Calculations on gaseous TaMeF4 with PBE0-D3(BJ) yield a dipole moment of 1.69 D, an E$_{HOMO}$ of -9.64 eV, a computed HOMO–LUMO gap of 7.38 eV, a ZPE correction to the electronic energy of 115.8 kJ/mol, a standard molar entropy at 298 K of 382 J/(mol K) and a harmonic frequency of the strongest IR band of 713 cm-1.
With PBE0-D3(BJ), we obtain for gaseous [V(OEt)4]2 (remark: a ground state's spin is unsure) a dipole moment of 0.46 D, an E$_{HOMO}$ of -6.38 eV, a computed HOMO–LUMO gap of 4.45 eV, a ZPE correction to the electronic energy of 1489.0 kJ/mol, a standard molar entropy at 298 K of 942 J/(mol K) and a harmonic frequency of the strongest IR band of 1143 cm-1.
With ωB97M-V without VV10//ωB97X-D3(BJ), we obtain for gaseous CrF3 (name: chromium trifluoride) a μ of 0.01 D.
Calculations on a pair of neutral Tc and W atoms in vacuum (lowest state identified, negative values mean the tungsten end is negative) with scalar-relativistic r²SCAN yield a permanent dipole moment (PDM) at R = 1.4 Å of -0.43 D, a permanent dipole moment (PDM) at R = 1.5 Å of -0.06 D, a permanent dipole moment (PDM) at R = 1.6 Å of 0.03 D, a permanent dipole moment (PDM) at R = 1.8 Å of -0.18 D and a permanent dipole moment (PDM) at R = 2 Å of -0.08 D.